Computed values

Hg2 In1 Li1 S4 (#82) | r²SCAN | average volume per atom: 24 Å³ per atom